Computed values

Formula  Space group  Functional  Remark  net spin moment [μB per atom]
Ca₂CuAl₄Ge₂  I4/mmm, No. 139  r2SCAN meta-GGA  -  0.0
NdCu₂Al₅  Immm, No. 71  r2SCAN meta-GGA  4f moments left out  0.0
YZnGe  P63/mmc  r2SCAN meta-GGA  -  0.0
BaSnS3  Pnma  r2SCAN+rVV10  -  0.0
Sc₆Co₂Si  P-62m, No. 189  r2SCAN meta-GGA  the magnetic order is undecided  0.0
NaBeSb  P6₃/mmc, No. 194  r2SCAN meta-GGA  -  0.0
FeCo₃Ge  Cmcm, No. 63  r2SCAN meta-GGA  -  1.5
Ba₂IrO₄  I4/mmm, No. 139  r2SCAN meta-GGA  the magnetic order is undecided  0.1